Computed values

harmonic transition-state theory on RPBE//rev-vdW-DF2 gives the Ru(0001) surface step from RuO(acac)* to Ru(acac)* + O* (acac: acetylacetonate) a log10 of the forward rate constant in s⁻¹ (200 °C) of 13.0, a log10 of the forward rate constant in s⁻¹ (300 °C) of 13.1, a log10 of the forward rate constant in s⁻¹ (400 °C) of 13.1 and a log10 of the backward rate constant in s⁻¹ (300 °C, per site at unit coverages) of 3.8.

harmonic transition-state theory on RPBE//rev-vdW-DF2 gives dissociation of adsorbed cyclo[CH2CH2CH2CH2CHCH] into cyclo[CH2CH2CH2CHCHCH]* and H* on Mo(111) a log10 of the forward rate constant in s⁻¹ (200 °C) of 11.8, a log10 of the forward rate constant in s⁻¹ (300 °C) of 12.0, a log10 of the forward rate constant in s⁻¹ (400 °C) of 12.2, a log10 of the backward rate constant in s⁻¹ (300 °C, per site at unit coverages) of 7.5 and a log10 of the reaction probability per collision from the gas (300 °C) of -4.8.